Calculated properties

Within r2SCAN+D3(BJ)-ATM, the neutral oxygen vacancy (6-fold site) in Ba2CuO6W (space group I4/mmm) (30-atom cell) is found to have a total spin moment per cell of 1 Bohr magnetons and a highest spin moment of any atom of 0.384 Bohr magnetons.
Ag3InTiSe4 (space group P-43m) was studied in rMS-RPBEl, where its hole eff. mass (directional harmonic avg.) equals 0.644 mₑ.
The neutral molybdenum vacancy in ordered TaW1.5Mo0.5N3 (space group P3m1) (48-atom cell) was studied in r2SCAN, where its density of electronic states g(E) within roughly 0.4 eV on either side of the Fermi level equals 0.454 states/eV per atom.
Within r2SCAN, the Bi4SeY5(100) surface (space group I4/m) (9.7 Å film) is found to have an average nearest-neighbor distance of 2.996 Å, a z_max − z_min of the slab's atomic positions of 9.335 Å and a minimum interatomic distance of 2.956 Å.
Within OFR2, the neutral platinum vacancy (site 1 of 3) in Pt3S3Se7Sn2 (space group P3m1) (45-atom cell) is found to have a density of electronic states g(E) within roughly 0.4 eV on either side of the Fermi level of 0.280 states/eV per atom.
Al4Cl4SSe3 (space group P3m1) was studied in HSE06+D3, where its crystal density equals 2.763 g/cm³, its average nearest-neighbor distance equals 2.183 Å, its cell length a equals 7.481 Å, its lattice parameter c equals 6.431 Å, its average distance d_avg from S to the 3 nearest atoms equals 2.313 Å and its average distance d_avg from Se to the 3 nearest atoms equals 2.426 Å.
Within PET-OMAD-S (machine-learned potential), Au5Ga2Ge2 (space group C2/m) is found to have a mean atomic volume of 19 A^3/atom.
the AlMg2NaS4(100) surface (space group I-42m) (9.0 Å film) was studied in HSE06, where its calculated direct gap E_g,dir equals 3.063 eV.
the Au6CrPd2(010) surface (space group C2/m) (6.0 Å film) was studied in PBEsol (remark: not the ground state), where its density of electronic states g(E) within roughly 0.2 eV on either side of the Fermi level equals 0.548 states/eV per atom and its highest spin moment of any atom equals 3.807 Bohr magnetons.
Within r2SCAN, gallium-site lead (next to 3 N) in AsGa4N3 (space group Cm) (1 in 16) is found to have an energy of substitution of 3.4 eV.
Within HSE12s, the RhSc3(010) surface (space group Pnma) (4.2 Å film) is found to have a calculated band-gap energy of 0.0 eV. In experiments on bulk RhSc3 (phase not stated), the band gap is 0 eV (a metal, no gap).
Within LDA, the InLa2O6Sc(010) surface (space group P21/c) (11.3 Å film) is found to have a calculated band-gap energy of 2.7 eV.
ordered In1.5Al0.5NAs (space group Cm) was studied in r2SCAN, where its cell length a equals 14.33 Å, its unit-cell parameter b equals 3.678 Å, its lattice parameter c equals 6.711 Å, its crystal density equals 5.789 g/cm³, its average nearest-neighbor distance equals 2.216 Å and its conventional-cell β equals 117.0 degrees.
The (110) surface of MgIrRhAl (space group F-43m) (10.7 Å film) was studied in HSE12s (remark: doubtful: it includes the strain energy of another functional's geometry), where its surface energy σ equals 2.2 J m⁻².
the Ge2HfNi2(100) surface (space group P4/nmm) (7.5 Å film) was studied in WC (remark: doubtful: it includes the strain energy of another functional's geometry), where its surface energy σ equals 1.8 J m⁻².
Within HSE06, the Ag3F7Mn(010) surface (space group Cm) (3.5 Å film) is found to have a calculated band-gap energy of 3.1 eV.
A neutral gallium-on-iridium antisite in Ga4IrZn (space group I4/mcm) (24-atom cell, from the pure elements) was studied in r2SCAN, where its energy of formation equals 1.8 eV.
Within r2SCAN, a neutral interstitial hydrogen atom in Ge4Ir3La2Rh (space group P-4m2) (30-atom cell, from the pure elements) is found to have an energy of formation of 0.4 eV.
Within r2SCAN, Hf substituting for Sc (site 1 of 3) in Sc5In2N7 (space group C2/m) (1 in 10) is found to have a cell length a of 10.64 Å, a unit-cell parameter b of 3.231 Å, a lattice parameter c of 9.676 Å, a doped-site bond distance d_avg, averaged over the 6 nearest neighbours of 2.218 Å and a per-atom volume change ΔV/V_0 of 0.098 %.
Within HSE06, CoCuPt2 (space group R3m) is found to have a density of electronic states g(E) within roughly 0.2 eV on either side of the Fermi level of 0.393 states/eV per atom, a near-E_F spin polarization of -21.03 % and a highest spin moment of any atom of 2.283 Bohr magnetons.
Within PBEsol, the (100) surface of CaMnIrGe2 (space group I-4m2) (4.0 Å film) is found to have a WF of 3.7 eV.
I substituting for Te in NaGaTe2 (space group I-42d) (1 in 16) was studied in HSE06, where its calculated max. energy gap near E_F equals 1.458 eV, its calculated ε(lowest unoccupied) − ε(highest occupied) equals 0.527 eV, its total spin moment per cell equals 1 Bohr magnetons and its highest spin moment of any atom equals 0.127 Bohr magnetons.
Within PBEsol, copper-site vanadium in chalcopyrite AlCuS2 (1 in 10) (remark: doubtful) is found to have a calculated max. energy gap near E_F of 0.736 eV. In experiments on undoped AlCuS2 (chalcopyrite, I-42d), the band gap is 3.49 eV (300 K, direct, electroreflectance).
The (100) surface of K2CdSbH (space group P21/m) (21.2 Å film) was studied in HSE06, where its z_max − z_min of the slab's atomic positions equals 19.68 Å and its minimum interatomic distance equals 1.907 Å.